Relaxed structures from a DFT study of one CO2 molecule in amorphous As2Se3

They can include metastable forms, forms that only their symmetry keeps from distorting, and reference structures, such as a clean host or a free molecule. Many lattices were held, and may come from another functional. Learned potentials proposed many of the starting structures, and made any amorphous part.

A cell of the film (42 As and 63 Se atoms), relaxed in r2SCAN+rVV10:
105
Lattice="14.5359 -0.3876 0.4641 -0.3827 14.5631 0.4318 0.491 0.4593 14.5734" pbc="T T T"
Se 4.579 5.97 0.389
As 11.48 2.168 0.466
As 1.527 10.417 0.465
Se 1.313 1.685 0.647
As 2.325 14.274 0.797
As 7.259 1.145 1.195
Se 1.494 8.089 1.154
Se 8.755 12.949 1.438
As 6.488 12.078 1.494
Se 11.365 6.78 1.609
Se 5.876 2.935 2.05
As 5.884 8.624 2.051
As 12.918 5.049 2.323
As 12.723 8.693 2.307
Se 2.972 11.127 2.306
As 9.19 3.783 2.491
Se 1.885 4.902 2.519
Se 10.849 10.244 2.512
Se 7.674 7.066 2.558
Se 5.502 13.973 2.638
As 4.216 5.525 2.731
As 12.62 11.947 2.745
As 2.13 2.445 2.764
Se 8.757 1.467 3.067
Se 11.451 3.414 3.337
Se 6.535 10.551 3.394
Se 4.144 7.821 3.54
Se 11.625 13.884 3.706
Se 0.085 2.245 4.009
As 1.275 10.96 4.01
Se 0.943 13.316 4.549
Se 13.348 8.284 4.597
As 6.983 6.502 4.814
As 11.355 7.135 5.346
Se 8.75 4.971 5.413
As 1.022 3.972 5.459
Se 9.255 11.516 5.636
Se 8.051 8.491 5.691
Se 2.712 10.25 5.83
Se 3.052 2.706 6.036
Se 12.451 5.072 6.03
As 4.834 12.609 5.975
Se 6.737 14.118 6.048
Se 10.289 0.189 6.108
As 12.152 13.894 6.077
Se 1.117 6.988 6.468
As 11.507 11.516 6.483
As 1.162 13.499 6.92
Se 10.499 2.317 7.045
Se 4.518 6.024 6.989
As 7.937 12.527 7.405
Se 5.958 11.072 7.493
Se 3.451 13.927 7.489
Se 11.159 8.073 7.564
Se 8.316 5.427 7.676
As 1.592 11.21 7.71
Se 14.034 9.664 7.816
As 8.761 7.837 7.878
Se 14.403 3.229 8
As 13.692 5.546 8.026
Se 5.479 2.365 8.129
As 2.55 6.543 8.31
As 3.159 3.097 8.413
As 5.702 7.346 8.637
Se 11.242 12.052 8.807
Se 3.635 8.681 8.879
Se 1.712 1.235 9.237
As 10.459 1.935 9.441
As 12.735 10.317 9.714
Se 11.318 4.168 9.757
Se 6.608 14.137 9.768
Se 5.485 5.491 10.154
As 7.822 10.879 10.177
As 6.349 1.696 10.266
Se 8.429 2.976 10.288
Se 0.327 4.706 10.784
Se 14.284 11.813 10.898
As 1.751 9.41 10.977
As 0.989 2.422 11.263
Se 9.813 10.095 11.325
Se 8.84 6.575 11.521
Se 6.389 9.357 11.452
As 3.885 0.755 11.641
Se 3.195 11.33 11.56
As 7.096 12.814 11.705
Se 3.237 3.116 11.77
Se 12.536 13.082 11.826
As 12.515 4.294 11.9
Se 2.808 7.599 12.097
As 6.553 6.156 12.193
Se 9.187 13.829 12.298
Se 12.175 2.06 12.658
As 8.386 8.657 12.668
Se 6.755 3.89 12.941
Se 14.546 9.111 13.22
Se 1.63 14.295 13.308
Se 4.003 10.743 13.646
Se 5.224 0.736 13.682
As 1.015 7.564 13.753
As 12.064 11.817 13.849
As 9.538 12.136 13.967
As 5.032 3.991 14.645
Se 10.088 4.107 14.695
Se 13.788 4.214 14.88
Se 12.926 13.586 15.214

A cell of the film with one added CO2 (42 As, 1 C, 2 O and 63 Se atoms), relaxed in r2SCAN+rVV10:
108
Lattice="14.635 -0.0197 0.0833 -0.0248 14.6683 -0.4297 0.09 -0.4382 14.8518" pbc="T T T"
Se 5.612 11.743 -0.284
As 2.069 4.843 -0.093
As 10.605 9.518 0.066
Se 4.107 6.004 0.527
Se 2.623 13.711 0.534
As 3.386 11.424 0.584
Se 11.965 11.424 0.558
Se 13.783 9.939 0.818
Se 7.506 0.442 1.075
As 7.026 10.459 1.23
As 9.154 13.42 1.244
Se 12.724 6.462 1.748
As 10.375 1.852 1.775
As 10.329 6.584 1.952
Se 12.478 3.016 2.074
Se 6.072 3.395 2.213
Se 1.009 7.839 2.252
Se 0.411 1.067 2.418
Se 10.169 8.975 2.389
As 13.366 8.572 2.781
Se 7.997 12.014 2.822
As 2.018 14.15 2.814
Se 0.642 12.15 2.897
Se 6.882 7.22 3.234
Se 10.511 -0.036 3.311
As 7.119 1.464 3.251
Se 2.828 3.175 3.48
Se 5.317 -0.101 3.637
As 2.208 9.228 3.854
As 4.886 4.247 4.149
Se 10.238 5.713 4.194
Se 14.343 4.778 4.43
As 12.611 3.104 4.467
As 13.872 0.949 4.598
As 7.826 5.542 4.684
Se 12.441 11.909 4.731
As 7.623 8.845 4.892
Se 3.12 7.28 4.956
As 0.145 12.047 5.238
As 4.117 0.89 5.469
As 1.582 3.824 5.489
Se 0.642 9.681 5.624
Se 5.683 10.025 5.645
Se 5.692 2.728 5.877
Se 11.126 8.678 6.062
Se 0.708 1.713 6.248
Se 9.335 11.795 6.165
As 9.641 2.631 6.44
Se 8.351 0.543 6.491
Se 4.88 13.726 6.467
Se 7.816 7.09 6.563
As 3.985 8.655 6.745
As 11.51 10.951 6.74
As 11.927 0.011 6.981
As 12.469 5.504 7.535
As 9.692 13.83 7.468
As 12.715 7.936 7.721
Se 8.427 4.076 7.978
Se 5.201 6.952 7.965
Se 11.314 2.107 8.063
Se 0.129 5.261 8.223
Se 3.419 13.569 8.307
Se 13.329 13.893 8.324
As 3.631 4.308 8.375
As 6.8 2.41 8.69
Se 5.537 10.922 8.875
As 7.503 9.53 9.12
Se 3.196 6.502 9.294
Se 11.438 6.711 9.339
As 7.209 13.847 9.331
Se 2.252 2.676 9.566
As 14.584 3.312 9.735
As 9.198 11.26 9.804
Se 5.505 4.075 9.896
As 4.959 0.233 10.089
As 11.665 13.794 10.1
Se 1.805 9.67 10.17
Se 8.032 1.361 10.476
As 12.498 10.32 10.556
Se 7.685 6.484 10.968
As 0.387 7.822 10.978
Se 4.91 11.297 11.117
Se 6.766 8.654 11.217
Se 10.269 9.723 11.284
Se 8.052 12.765 11.316
O 0.981 0.284 11.452
Se 12.277 1.208 11.579
Se 12.878 12.427 11.654
Se 10.135 4.555 11.902
As 3.483 9.434 11.854
Se 14.483 4.156 12.038
As 2.072 5.002 12.287
Se 4.455 -0.128 12.398
Se 13.415 9.045 12.361
C 0.653 0.049 12.552
As 4.104 2.246 12.63
As 9.128 6.545 12.864
Se 1.491 7.245 13.034
As 10.372 1.375 13.061
Se 2.287 10.937 13.336
As 5.651 5.19 13.431
Se 6.252 2.871 13.546
O 0.326 -0.194 13.646
Se 11.071 3.555 13.828
Se 8.618 10.118 14.214
Se 2.752 2.096 14.619
Se 7.598 5.894 14.64
Se 11.449 0.154 14.82

A cell of the film with one added CO2 (42 As, 1 C, 2 O and 63 Se atoms), relaxed in r2SCAN+rVV10:
108
Lattice="14.635 -0.0197 0.0833 -0.0248 14.6683 -0.4297 0.09 -0.4382 14.8518" pbc="T T T"
Se 5.591 11.743 -0.27
As 2.047 4.867 -0.064
As 10.593 9.543 0.08
Se 4.08 6.033 0.564
Se 11.947 11.447 0.599
As 3.364 11.462 0.612
Se 2.627 13.759 0.56
Se 13.764 9.961 0.856
Se 7.475 0.436 1.109
As 7.01 10.46 1.244
As 9.13 13.421 1.28
As 10.336 1.858 1.819
Se 12.715 6.477 1.768
As 10.322 6.585 1.976
Se 12.434 3.034 2.11
Se 6.047 3.394 2.232
Se 0.99 7.858 2.28
Se 0.38 1.1 2.438
Se 10.147 8.979 2.396
As 13.347 8.584 2.812
As 2 14.196 2.835
Se 7.966 12.009 2.85
Se 0.633 12.187 2.918
As 7.101 1.472 3.28
Se 6.872 7.243 3.276
Se 10.481 -0.032 3.351
Se 2.809 3.184 3.509
Se 5.311 -0.1 3.695
As 2.195 9.259 3.868
As 4.87 4.259 4.167
Se 10.239 5.762 4.237
Se 14.322 4.787 4.449
As 12.585 3.119 4.503
As 13.844 0.963 4.617
As 7.827 5.568 4.721
Se 12.442 11.953 4.778
As 7.629 8.867 4.928
Se 3.119 7.315 4.966
As 0.152 12.082 5.262
As 4.11 0.913 5.513
As 1.557 3.833 5.514
Se 0.638 9.714 5.645
Se 5.691 10.054 5.671
Se 5.688 2.754 5.901
Se 11.122 8.723 6.109
Se 9.34 11.842 6.198
Se 0.683 1.721 6.27
Se 8.343 0.58 6.53
As 9.621 2.676 6.486
Se 4.868 13.749 6.513
Se 7.811 7.112 6.603
As 3.983 8.686 6.758
As 11.511 10.996 6.788
As 11.922 0.065 7.03
As 9.688 13.873 7.509
As 12.429 5.532 7.576
As 12.706 7.963 7.764
Se 8.402 4.114 8.028
Se 5.18 6.971 7.981
Se 11.294 2.156 8.111
Se 0.09 5.264 8.253
As 3.603 4.319 8.388
Se 3.406 13.583 8.352
Se 13.323 13.948 8.374
As 6.776 2.445 8.728
Se 5.534 10.951 8.905
As 7.5 9.557 9.148
Se 3.153 6.521 9.276
Se 11.42 6.751 9.384
As 7.2 13.882 9.365
Se 2.222 2.695 9.59
As 14.553 3.322 9.775
As 9.193 11.289 9.833
Se 5.467 4.107 9.924
As 4.944 0.255 10.128
As 11.656 13.811 10.146
Se 1.821 9.679 10.192
Se 8.006 1.399 10.516
As 12.507 10.358 10.59
Se 7.671 6.504 10.994
As 0.388 7.845 11.002
Se 6.754 8.676 11.24
Se 4.918 11.316 11.152
Se 10.276 9.763 11.315
Se 8.05 12.794 11.346
O 0.952 0.455 11.634
Se 12.217 1.242 11.616
Se 12.898 12.463 11.693
Se 10.112 4.578 11.945
As 3.478 9.461 11.899
Se 14.463 4.184 12.075
As 2.057 5.019 12.312
Se 4.456 -0.104 12.44
Se 13.423 9.076 12.388
C 0.58 0.189 12.712
As 4.083 2.267 12.661
As 9.105 6.573 12.896
As 10.319 1.394 13.11
Se 1.487 7.266 13.06
Se 2.266 10.968 13.363
As 5.62 5.234 13.462
Se 6.231 2.918 13.564
O 0.209 -0.088 13.784
Se 11.034 3.572 13.873
Se 8.606 10.149 14.232
Se 2.746 2.122 14.66
Se 7.566 5.941 14.672
Se 11.408 0.168 14.858

A cell of the film with one added CO2 (42 As, 1 C, 2 O and 63 Se atoms), relaxed in r2SCAN+rVV10:
108
Lattice="14.635 -0.0197 0.0833 -0.0248 14.6683 -0.4297 0.09 -0.4382 14.8518" pbc="T T T"
Se 5.611 12.037 -0.123
As 10.538 9.626 0.018
C 4.916 8.399 0.189
Se 4 5.412 0.495
Se 11.949 11.49 0.53
Se 2.48 13.833 0.479
As 3.358 11.605 0.657
Se 13.751 9.989 0.794
Se 7.617 0.488 1.078
O 4.194 8.72 1.052
As 9.313 13.525 1.232
As 7.07 10.703 1.315
As 10.397 2.026 1.731
Se 12.702 6.538 1.792
As 10.296 6.66 1.871
Se 12.501 3.159 2.116
Se 6.188 3.317 2.327
Se 0.961 7.91 2.274
Se 10.098 9.038 2.338
Se 0.281 1.132 2.443
As 13.33 8.671 2.785
As 1.922 14.232 2.779
Se 0.584 12.2 2.893
Se 8.197 12.172 2.879
Se 6.793 7.186 3.134
Se 5.233 14.503 3.087
Se 10.636 0.153 3.261
As 7.145 1.318 3.311
Se 2.845 3.068 3.46
As 2.166 9.278 3.889
Se 10.157 5.721 4.086
As 4.882 4.135 4.193
Se 14.428 4.79 4.352
As 12.615 3.203 4.503
As 13.788 0.999 4.639
As 7.759 5.539 4.602
As 7.535 8.839 4.778
Se 12.377 11.996 4.75
Se 3.05 7.308 4.976
As 0.092 12.115 5.236
As 4.118 0.748 5.43
As 1.624 3.8 5.452
Se 0.584 9.75 5.649
Se 5.635 10.016 5.616
Se 5.658 2.597 5.9
Se 11.02 8.771 6.013
Se 0.683 1.738 6.256
Se 9.29 11.863 6.326
Se 4.999 13.61 6.36
Se 7.768 7.123 6.472
Se 8.401 0.573 6.563
As 9.633 2.691 6.555
As 3.973 8.646 6.764
As 11.484 11.002 6.76
As 11.902 0.078 7.082
As 12.547 5.575 7.212
As 9.696 13.894 7.618
As 12.541 7.967 7.7
Se 5.225 6.944 7.944
Se 8.319 4.084 8.047
Se 0.175 5.483 8.031
Se 11.308 2.174 8.185
Se 3.526 13.443 8.185
Se 13.376 13.921 8.342
As 3.663 4.318 8.379
As 6.762 2.377 8.782
Se 11.257 6.463 9.05
Se 5.67 10.825 8.954
As 7.658 9.473 9.241
Se 3.217 6.505 9.296
Se 2.132 2.709 9.433
As 14.524 3.525 9.504
As 7.186 13.867 9.474
As 9.261 11.291 9.922
Se 5.46 4.045 9.974
As 4.838 0.145 10.114
Se 1.957 9.718 10.193
As 11.857 13.986 10.245
Se 8.024 1.387 10.569
As 12.597 10.438 10.596
As 0.5 7.886 10.953
Se 7.833 6.42 11.237
Se 5.057 11.27 11.191
Se 6.848 8.579 11.311
Se 10.4 9.795 11.389
Se 8.091 12.791 11.425
Se 12.78 1.309 11.687
Se 13.082 12.526 11.698
Se 3.686 14.237 11.708
Se 14.392 4.424 11.775
As 3.588 9.445 11.908
As 2.027 5 12.203
Se 13.536 9.107 12.347
Se 10.707 5.272 12.361
As 3.556 1.947 12.537
As 10.762 1.772 12.953
Se 1.557 7.242 13.02
As 8.851 6.45 13.399
Se 2.334 10.93 13.374
As 5.623 4.457 13.482
Se 5.681 2.077 13.659
Se 11.509 3.816 14.013
O 5.747 7.689 14.178
Se 8.577 10.323 14.238
Se 1.973 1.899 14.349
As 1.894 4.271 14.628
Se 7.7 4.688 14.659
Se 11.474 0.348 14.754

A cell of the film with one added CO2 (42 As, 1 C, 2 O and 63 Se atoms), relaxed in r2SCAN+rVV10:
108
Lattice="14.635 -0.0197 0.0833 -0.0248 14.6683 -0.4297 0.09 -0.4382 14.8518" pbc="T T T"
O 14.273 13.282 -0.216
As 2.042 4.88 -0.042
As 10.594 9.4 0.06
Se 11.886 11.344 0.496
Se 4.1 6.026 0.558
As 3.406 11.486 0.633
Se 2.977 13.87 0.63
Se 13.759 9.933 0.83
Se 7.392 0.421 1.112
As 7.034 10.329 1.219
As 9.043 13.385 1.215
As 10.313 1.804 1.737
Se 12.714 6.428 1.728
As 10.326 6.511 2.001
Se 12.415 2.974 2.058
Se 0.992 7.844 2.223
Se 6.021 3.403 2.251
Se 0.509 1.156 2.433
Se 10.156 8.907 2.391
As 13.339 8.542 2.772
Se 7.919 11.946 2.794
Se 0.68 12.213 2.777
As 2.082 14.206 2.834
Se 10.427 -0.089 3.269
As 7.131 1.502 3.279
Se 6.903 7.197 3.272
Se 2.852 3.205 3.543
Se 5.406 -0.105 3.825
As 2.202 9.239 3.813
As 4.9 4.296 4.211
Se 10.273 5.721 4.275
As 12.589 3.056 4.45
Se 14.307 4.744 4.386
As 13.894 0.932 4.56
Se 12.452 11.975 4.646
As 7.854 5.54 4.739
Se 3.083 7.292 4.941
As 7.612 8.844 4.928
As 0.167 12.109 5.116
As 1.535 3.836 5.511
As 4.16 0.957 5.576
Se 0.628 9.744 5.558
Se 5.655 10.013 5.661
Se 5.739 2.805 5.944
Se 11.099 8.749 5.99
Se 9.361 11.884 6.117
Se 0.675 1.714 6.256
Se 8.364 0.631 6.526
Se 4.892 13.771 6.544
As 9.632 2.734 6.552
Se 7.804 7.096 6.608
As 3.95 8.645 6.746
As 11.536 11.017 6.665
As 11.919 0.114 6.969
As 12.408 5.536 7.474
As 9.713 13.887 7.469
As 12.66 7.969 7.658
Se 5.144 6.922 7.965
Se 11.319 2.158 8.145
Se 8.406 4.13 8.125
Se 0.059 5.323 8.203
Se 13.369 13.935 8.241
As 3.567 4.248 8.426
Se 3.417 13.573 8.373
As 6.776 2.442 8.77
Se 5.534 10.932 8.895
As 7.495 9.534 9.118
Se 3.122 6.473 9.265
Se 11.348 6.755 9.256
As 7.212 13.874 9.379
Se 2.11 2.671 9.617
As 14.481 3.424 9.779
As 9.208 11.256 9.788
Se 5.429 4.076 9.963
As 11.75 13.816 10.053
As 4.943 0.235 10.156
Se 1.893 9.663 10.216
As 12.506 10.256 10.498
Se 8.01 1.385 10.551
Se 7.667 6.466 10.966
As 0.451 7.832 11.011
Se 6.764 8.644 11.214
Se 4.967 11.31 11.153
Se 10.278 9.723 11.274
Se 8.104 12.762 11.325
Se 12.983 12.38 11.513
Se 12.442 1.153 11.622
Se 10.129 4.526 11.889
As 3.534 9.461 11.941
Se 14.421 4.317 12.063
As 2.052 5.033 12.337
Se 13.439 9.056 12.346
Se 4.329 -0.135 12.43
As 4.012 2.245 12.674
As 9.114 6.508 12.861
As 10.452 1.348 12.983
Se 1.539 7.29 13.083
Se 2.296 10.951 13.397
O 0.586 -0.225 13.473
As 5.628 5.17 13.461
Se 6.174 2.839 13.592
Se 11.064 3.525 13.82
C 0.151 13.657 13.802
Se 8.621 10.02 14.203
Se 5.691 11.089 14.492
Se 7.6 5.845 14.649
Se 2.674 2.128 14.669
Se 11.383 0.084 14.797

A cell of the film with one added CO2 (42 As, 1 C, 2 O and 63 Se atoms), relaxed in r2SCAN+rVV10:
108
Lattice="14.635 -0.0197 0.0833 -0.0248 14.6683 -0.4297 0.09 -0.4382 14.8518" pbc="T T T"
Se 5.581 12.146 -0.259
Se 7.37 5.655 -0.119
As 10.45 9.542 -0.065
O 4.328 8.728 0.276
Se 2.401 13.831 0.349
Se 3.908 5.451 0.502
As 3.389 11.667 0.617
Se 11.905 11.348 0.672
C 3.324 8.475 0.825
Se 13.691 9.87 1.029
Se 7.534 0.381 1.073
As 6.959 10.637 1.083
As 9.221 13.415 1.276
O 2.319 8.278 1.389
As 10.276 1.883 1.702
As 10.146 6.419 1.827
Se 12.519 6.621 2.026
Se 12.283 3.183 2.099
Se 9.569 8.791 2.056
Se 6.021 3.221 2.226
Se 0.147 1.185 2.284
As 1.903 14.408 2.628
Se 8.027 11.988 2.809
As 12.702 8.858 3.009
Se 0.649 12.349 2.974
Se 5.229 14.387 3.158
Se 10.497 0.078 3.326
As 7.059 1.298 3.273
Se 2.726 3.004 3.372
Se 6.544 7.251 3.366
As 4.76 4.075 4.107
Se 9.963 5.798 4.147
Se 14.601 7.902 4.187
As 1.757 9.483 4.269
Se 14.253 4.631 4.384
As 13.662 0.866 4.466
As 12.453 3.054 4.482
As 7.586 5.536 4.698
Se 12.607 11.802 4.743
As 7.55 8.803 4.95
Se 3.017 7.567 5.085
As 0.193 12.557 5.333
As 4.029 0.707 5.407
As 1.496 3.64 5.396
Se 5.558 2.579 5.847
Se 5.752 10.088 5.832
Se 0.574 1.553 6.115
Se 11.033 8.71 6.103
Se 9.411 11.81 6.144
Se 1.294 10.655 6.353
Se 4.869 13.566 6.36
Se 8.33 0.474 6.516
As 9.561 2.595 6.455
Se 7.75 7.034 6.617
As 11.569 10.961 6.761
As 4.003 8.754 6.918
As 11.903 0.048 7.028
As 12.444 5.529 7.402
As 9.694 13.8 7.507
As 12.766 7.938 7.594
Se 8.287 4 7.972
Se 0.122 5.263 8.009
Se 5.163 6.9 7.988
Se 11.248 2.126 8.092
Se 3.432 13.349 8.215
As 3.59 4.247 8.346
Se 13.359 13.906 8.31
As 6.709 2.299 8.693
Se 5.603 10.828 9.008
As 7.547 9.397 9.231
Se 3.148 6.413 9.322
Se 11.551 6.737 9.285
As 7.177 13.759 9.332
Se 2.108 2.581 9.396
As 14.481 3.337 9.522
As 9.238 11.17 9.822
Se 5.413 3.958 9.907
As 4.858 0.058 10.04
Se 1.982 9.639 10.222
As 11.773 13.774 10.161
Se 7.983 1.284 10.456
As 12.608 10.308 10.594
As 0.473 7.824 10.927
Se 7.669 6.34 11.118
Se 6.776 8.536 11.327
Se 10.374 9.718 11.335
Se 5.114 11.171 11.302
Se 8.113 12.73 11.3
Se 12.481 1.164 11.612
Se 13.073 12.421 11.649
Se 14.339 4.254 11.79
Se 3.974 14.24 11.781
Se 10.294 4.725 12.048
As 3.561 9.373 11.994
As 1.973 4.871 12.161
Se 13.535 9.02 12.378
As 3.715 1.953 12.49
As 10.517 1.415 12.998
Se 1.517 7.116 12.969
As 8.905 6.38 13.147
As 5.501 4.702 13.447
Se 2.231 10.794 13.442
Se 5.846 2.335 13.546
Se 11.227 3.554 13.861
Se 8.594 10.383 14.095
Se 2.163 1.827 14.331
As 1.859 4.174 14.595
Se 11.432 0.141 14.814

A cell of the film with one added CO2 (42 As, 1 C, 2 O and 63 Se atoms), relaxed in r2SCAN+rVV10:
108
Lattice="14.635 -0.0197 0.0833 -0.0248 14.6683 -0.4297 0.09 -0.4382 14.8518" pbc="T T T"
Se 5.559 12.122 -0.167
As 10.44 9.551 0.103
Se 2.318 13.68 0.304
Se 4.077 5.834 0.398
C 14.34 6.78 0.353
As 3.345 11.523 0.586
Se 11.86 11.372 0.834
Se 7.587 0.42 1.008
O 0.52 7.18 1.022
As 6.953 10.668 1.209
Se 13.544 9.816 1.298
As 9.252 13.458 1.277
As 10.338 1.934 1.668
Se 12.298 3.315 2.099
As 10.075 6.449 2.072
Se 0.217 1.235 2.213
Se 6.177 3.374 2.204
Se 9.572 8.852 2.257
As 1.924 14.396 2.565
Se 12.385 6.636 2.681
Se 8.047 12.092 2.861
Se 0.603 12.405 2.998
Se 5.21 14.526 3.021
As 7.106 1.361 3.204
Se 10.525 0.147 3.316
Se 2.83 3.004 3.316
As 12.542 8.973 3.382
Se 6.492 7.288 3.45
As 4.834 4.115 4.069
Se 9.795 5.728 4.344
As 1.714 9.512 4.305
As 13.713 0.932 4.391
Se 14.416 4.681 4.38
As 12.573 3.152 4.473
Se 14.479 8.045 4.56
As 7.424 5.607 4.91
As 7.53 8.906 4.934
Se 12.653 11.836 4.884
Se 3.011 7.634 5.126
As 4.125 0.759 5.388
As 1.627 3.614 5.354
As 0.263 12.642 5.37
Se 5.673 2.6 5.792
Se 5.728 10.209 5.767
Se 0.662 1.534 6.033
Se 11.069 8.704 6.349
Se 9.492 11.8 6.293
As 9.759 2.58 6.412
Se 1.495 10.824 6.357
Se 5.04 13.656 6.355
Se 8.492 0.481 6.522
Se 7.745 7.242 6.701
As 4.038 8.852 6.914
As 11.653 10.97 6.919
As 12.083 0.041 7.036
As 12.507 5.501 7.52
As 9.862 13.854 7.546
As 12.891 7.905 7.73
Se 8.481 4.056 7.864
Se 0.211 5.182 8.001
Se 5.237 7.013 7.97
Se 11.409 2.127 8.094
As 3.726 4.29 8.242
Se 3.609 13.433 8.209
Se 13.536 13.906 8.328
As 6.875 2.387 8.637
Se 5.791 10.953 8.979
Se 3.167 6.414 9.223
As 7.756 9.552 9.193
Se 2.318 2.563 9.296
As 7.386 13.849 9.307
As 14.671 3.255 9.529
Se 11.73 6.695 9.455
Se 5.57 4.078 9.799
As 9.451 11.271 9.909
As 5.085 0.155 9.998
Se 2.124 9.652 10.145
As 11.962 13.715 10.185
Se 8.125 1.398 10.442
As 12.749 10.273 10.682
Se 7.83 6.421 10.938
As 0.649 7.808 10.87
Se 6.962 8.607 11.24
Se 5.257 11.265 11.262
Se 8.261 12.842 11.321
Se 10.501 9.801 11.476
Se 12.578 1.141 11.612
Se 13.311 12.4 11.667
Se 14.579 4.179 11.793
Se 10.271 4.546 11.901
As 3.742 9.413 11.895
As 2.224 4.823 12.064
Se 4.455 -0.271 12.255
Se 13.721 8.945 12.408
As 4.11 2.099 12.493
Se 1.873 7.117 12.814
As 9.168 6.457 12.902
As 10.6 1.327 12.987
Se 2.318 10.751 13.321
As 5.67 5.039 13.351
Se 6.232 2.71 13.475
Se 11.245 3.508 13.779
Se 8.563 10.33 14.202
Se 2.715 1.912 14.441
O 13.633 5.953 14.443
As 2.167 4.221 14.539
Se 7.578 5.757 14.613
Se 11.552 0.155 14.851

A cell of the film (42 As and 63 Se atoms), relaxed in r2SCAN+rVV10:
105
Lattice="14.635 -0.0197 0.0833 -0.0248 14.6683 -0.4297 0.09 -0.4382 14.8518" pbc="T T T"
Se 5.59 11.847 -0.195
As 1.964 4.79 -0.116
As 10.564 9.547 0.092
Se 4.023 5.907 0.526
Se 2.489 13.673 0.481
As 3.345 11.419 0.576
Se 11.929 11.454 0.57
Se 13.748 9.97 0.815
Se 7.544 0.452 1.07
As 6.985 10.523 1.302
As 9.181 13.433 1.278
As 10.386 1.872 1.765
Se 12.727 6.504 1.808
As 10.329 6.612 1.989
Se 12.459 3.087 2.106
Se 6.121 3.422 2.26
Se 1 7.898 2.277
Se 0.392 1.11 2.422
Se 10.154 9.002 2.419
As 13.358 8.634 2.805
As 1.988 14.162 2.778
Se 8.017 12.058 2.877
Se 0.597 12.175 2.931
Se 10.526 0.01 3.333
As 7.122 1.443 3.256
Se 6.885 7.208 3.27
Se 5.268 -0.073 3.544
Se 2.86 3.169 3.502
As 2.201 9.271 3.891
As 4.914 4.227 4.202
Se 10.247 5.749 4.235
Se 14.378 4.781 4.404
As 12.622 3.135 4.497
As 13.855 0.962 4.599
As 7.839 5.542 4.723
Se 12.436 11.979 4.818
As 7.627 8.84 4.923
Se 3.1 7.302 4.964
As 0.154 12.093 5.284
As 4.133 0.855 5.453
As 1.595 3.821 5.497
Se 0.637 9.724 5.666
Se 5.686 10.012 5.671
Se 5.723 2.667 5.89
Se 11.1 8.74 6.083
Se 0.703 1.713 6.248
Se 9.34 11.853 6.267
Se 4.943 13.68 6.401
Se 8.409 0.579 6.565
As 9.672 2.682 6.563
Se 7.819 7.095 6.605
As 3.994 8.634 6.771
As 11.512 10.991 6.814
As 11.96 0.071 7.048
As 12.43 5.533 7.487
As 9.744 13.882 7.566
As 12.692 7.957 7.717
Se 5.197 6.9 7.963
Se 8.407 4.098 8.083
Se 11.337 2.139 8.194
Se 0.1 5.298 8.152
Se 3.476 13.515 8.233
Se 13.417 13.905 8.321
As 3.62 4.234 8.396
As 6.797 2.406 8.768
Se 5.608 10.899 8.896
Se 3.15 6.444 9.245
As 7.587 9.533 9.172
Se 11.416 6.711 9.321
As 7.228 13.859 9.387
Se 2.149 2.642 9.554
As 14.514 3.382 9.694
As 9.244 11.29 9.886
Se 5.462 4.055 9.954
As 4.94 0.204 10.062
Se 1.854 9.625 10.14
As 11.851 13.811 10.182
Se 8.015 1.37 10.567
As 12.559 10.317 10.585
Se 7.691 6.457 11.022
As 0.436 7.786 10.968
Se 4.944 11.287 11.125
Se 6.81 8.641 11.249
Se 10.335 9.791 11.391
Se 8.05 12.772 11.375
Se 13.129 12.409 11.637
Se 12.571 1.174 11.681
As 3.529 9.409 11.831
Se 14.412 4.286 11.973
Se 10.158 4.554 11.955
Se 4.227 -0.189 12.305
As 2.044 4.976 12.276
Se 13.466 9 12.359
As 3.947 2.191 12.605
As 10.572 1.366 13.03
As 9.079 6.481 12.959
Se 1.558 7.237 13.024
Se 2.292 10.889 13.302
As 5.591 5.065 13.458
Se 6.092 2.725 13.586
Se 11.128 3.557 13.868
Se 8.557 10.127 14.268
Se 2.552 2.022 14.561
Se 7.544 5.723 14.688
Se 11.514 0.142 14.863
